Simulation summary

We ran HSE06+D3 on Cs₂CaSnF₆ in Fm-3m, no. 225 and found that its computed Eg (direct) is 5.62 eV, its density is 4.56 g/cc and its ΔE vs. competing phases is 75 meV/atom. We ran phonons alone in r²SCAN, at 300 K on Sc3HfN4 in Pm-3m and found that its electron λ_mfp (300 K, r2SCAN) is 16.5 nm.